DFT results

crystal & symmetry & case & method & remark & ρ_film (5 nm, 295 K) [μΩ-cm] & ρ_film (10 nm, 295 K) [μΩ-cm] & ρ_film (20 nm, 295 K) [μΩ-cm] \\
\hline
CaNiIn4 & Cmcm & (011) top surface, current in that plane and perpendicular to [100], single crystal with fully diffuse surfaces & r2SCAN + a Boltzmann size-effect model & not checked against measurements; its bulk resistivity comes from a calculation that missed its lab check & 43.6 & 31.5 & 25.3 \\
TiRuP & P-62m & (0001) top surface, current along [11-20], single crystal with fully diffuse surfaces & RPBE + a Boltzmann size-effect model & not checked against measurements; its bulk resistivity comes from a calculation that missed its lab check; the phonons aren't converged; the lattice has imaginary phonons at 295 K in one or more functionals; the mean free path is too short for Boltzmann transport to be reliable & 837 & 818 & 808 \\